Calculated properties

* PrRhGe3 (I4mm): r²SCAN volume per atom 19.6 Å³/atom